DFT results

With HSE06 hybrid DFT, we obtain for MgMn2O3 (space group Immm) (remark: not the ground state) a highest zone-center phonon frequency of the computed cell of 595.9 cm⁻¹ and a maximum atom-resolved spin moment of 4.437 μ_B.
With HSE06 hybrid DFT, we obtain for BaSr3Zn2As2Sb2 (space group Pm) a highest zone-center phonon frequency of the computed cell of 256.8 cm⁻¹ and a formation energy referenced to the P21/m phases of Ba2ZnAsSb and Sr2ZnAsSb of 5.134 meV per atom.
With GGA-PBEsol, we obtain for Cd3SeS2 (space group Cmc2_1) a highest zone-center phonon frequency of the computed cell of 286.9 cm⁻¹ and a formation energy referenced to the P63mc phases of CdS and CdSe of 1.933 meV per atom.
With r²SCAN+D3(BJ), we obtain for AlClIBr (space group P1) a highest zone-center phonon frequency of the computed cell of 381.1 cm⁻¹ and a formation energy referenced to the P1 phases of AlClBr2 and AlClI2 of 8.474 meV per atom.
With GGA-PBEsol, we obtain for Li2InAlSe3S (space group Cm) a highest zone-center phonon frequency of the computed cell of 420.6 cm⁻¹ and a formation energy referenced to the I-42m phases of Li2InAlSe4 and Li2InAlS4 of 1.968 meV per atom.
With PET-OMat-S (machine-learned potential), we obtain for BaSrTiTe2Se2 (space group P2_1) a highest zone-center phonon frequency of the computed cell of 353.9 cm⁻¹.
Calculations on MnTe (manganese(II) telluride) (space group Cmc2_1) (+2.4% uniaxial strain along [100], other dimensions held) with HSE06 hybrid DFT yield a highest zone-center phonon frequency of the computed cell of 183.6 cm⁻¹, a maximum atom-resolved spin moment of 4.638 μ_B, a strain energy Es of 3.370 meV per atom and a stress along the uniaxial loading direction (positive for tension) of 1.377 GPa. Experiment gives unstrained MnTe (NiAs type, P63/mmc) an ordered moment of 5 μB (for Mn).
With HSE06 hybrid DFT, we obtain for ZnHgIn2F10 (space group P-1) a highest zone-center phonon frequency of the computed cell of 551.9 cm⁻¹.
Calculations on NiCN2 (nickel carbodiimide) (space group R-3m) (-3% biaxial strain in the (0001) plane) with HSE06 hybrid DFT yield a highest zone-center phonon frequency of the computed cell of 2281 cm⁻¹, a maximum atom-resolved spin moment of 1.637 μ_B, a strain energy Es of 12.12 meV per atom and a mean in-plane normal stress in the tension-positive convention of -6.727 GPa.
With HSE06 hybrid DFT, we obtain for AlInGa2N2As2 (space group Pm) a highest zone-center phonon frequency of the computed cell of 605.6 cm⁻¹ and a formation energy referenced to the Pmc21 phases of InGaNAs and AlGaNAs of 28.11 meV per atom.
Calculations on B2AsP (space group Cm) with r2SCAN meta-GGA yield a highest zone-center phonon frequency of the computed cell of 772.6 cm⁻¹ and a formation energy referenced to the P63mc phases of BAs and BP of 15.34 meV per atom.
With GGA-PBEsol, we obtain for TlPF4 (space group C2) a highest zone-center phonon frequency of the computed cell of 766.5 cm⁻¹.
With SevenNet-0+D3(BJ) (machine-learned potential), we obtain for TeSe3O8 (space group Pm) a highest zone-center phonon frequency of the computed cell of 864.8 cm⁻¹.
Calculations on KTlCu4Nb2S8 (space group Pm) with GGA-PBEsol yield a highest zone-center phonon frequency of the computed cell of 444.6 cm⁻¹.
With HSE06 hybrid DFT, we obtain for IrRh3P4S4 (space group R3) a highest zone-center phonon frequency of the computed cell of 492.0 cm⁻¹ and a formation energy referenced to the P213 phases of IrPS and RhPS of -0.507 meV per atom.
Calculations on Sn3Si2Ge (space group Cm) with GGA-PBEsol (remark: doubtful: it relaxed to a cell whose proportions differ from the given one's by over 8%) yield a highest zone-center phonon frequency of the computed cell of 378.3 cm⁻¹ and a formation energy referenced to the Imm2 phases of SnGe and SnSi of 11.96 meV per atom.
Calculations on Sc6AlFeO2 (space group Fm-3m) with r2SCAN meta-GGA (remark: doubtful: the result may have an error that comes from the set-up or the analysis) yield a highest zone-center phonon frequency of the computed cell of 477.5 cm⁻¹.
With PET-OMat-S (machine-learned potential), we obtain for CoMn (space group Pm-3m) a highest zone-center phonon frequency of the computed cell of 296.9 cm⁻¹.
Calculations on Ca2FeO3 (space group Immm) with HSE06 hybrid DFT (remark: not the ground state) yield a highest zone-center phonon frequency of the computed cell of 518.7 cm⁻¹ and a maximum atom-resolved spin moment of 3.625 μ_B.
With rev-vdW-DF2, we obtain for 1T-HfSe2 (space group P-3m1) a highest zone-center phonon frequency of the computed cell of 214.9 cm⁻¹.
Calculations on Hf3Ti3In2 (space group C222) with HISS yield a highest zone-center phonon frequency of the computed cell of 256.8 cm⁻¹ and a formation energy referenced to the I4/mmm phases of Ti3In and Hf3In of 28.87 meV per atom.
With DFT-LDA, we obtain for In2Al2P3As (space group Cmm2) a highest zone-center phonon frequency of the computed cell of 413.6 cm⁻¹.
Calculations on PbGeSn2S3Se (space group Pm) with PET-OMat-S (machine-learned potential) yield a highest zone-center phonon frequency of the computed cell of 228.6 cm⁻¹ and a formation energy referenced to the Pm phases of Pb2Sn2S3Se and Ge2Sn2S3Se of 12.78 meV per atom.
Calculations on La4AuAl (space group P4/mmm) with PET-OMat-S (machine-learned potential) (remark: doubtful: it relaxed to a cell whose proportions differ from the given one's by over 8%) yield a highest zone-center phonon frequency of the computed cell of 207.4 cm⁻¹.